First-principles data

Within r2SCAN+rVV10, the reaction O-H* + AlMe2(OiPr) → O-AlMe2* + iPrOH (AlMe2(OiPr) = isopropoxodimethylaluminium) at a full inhibitor layer of acetic acid (bound by AcOH + OH* → C2H3O2* + H2O; 3.4 per nm²), less one molecule per cell, on amorphous SiO2 with 4.1 OH per nm² (1.45 nm² cell) (remark: one patch of a glass that a learned potential made; the slab has a lower form) is found to have a d_short(H-O) of the reacting pairs at the TS of 1.08 angstrom, a transition-state H-O distance of the reacting pairs, longer of the two of 1.42 angstrom, a d_short(Al-O) of the reacting pairs at the TS of 1.80 angstrom and a transition-state Al-O distance of the reacting pairs, longer of the two of 1.96 angstrom.